Computed values

| crystal | case | theory | average Z*_Born(Ti) [e] | average Z*_Born(Zr) [e] | average Z*_Born(O) [e] |
|---|---|---|---|---|---|
| Ti-doped polar orthorhombic ZrO₂ (Pca2₁) with Ti on 6.25% of cation sites | (111) film at 0% biaxial strain, one quasi-random Zr30Ti2O64 cell | r2SCAN+rVV10 | 5.30 | 5.40 | -2.69 |